Q: What does PBEsol give for tetragonal CaPd$_{2}$B$_{2}$C [I4/mmm]?
A: The calculated bandgap is 0.00 eV.

Q: What does AMSET (r2SCAN's bands fitted to HSE06's, with spin-orbit coupling) give for orthorhombic ZnBe$_{4}$Se$_{5}$ [Imm2] (temperature: 300, bands: hse06, carriers: holes, doping: 19)?
A: The S (AMSET, p = 10¹⁹ cm⁻³, T = 300 K) is 262 uV/K, the AMSET power factor S²σ at optimal hole doping at 300 K is 10.6 μW/(cm K²) and the figure of merit zT at 300 K and optimal hole doping, using an assumed value of κ$_{l}$ is 0.23.

Q: What does HSE06 give for cubic Ca$_{3}$CTe [Pm$\bar{3}$m]?
A: The V/N is 25.3 Å³ per atom.

Task: estimate the HSE06 result for Cs3RbAgI3 [R-3m].
Answer: calculated E$_{g}$ (direct) 2.54 eV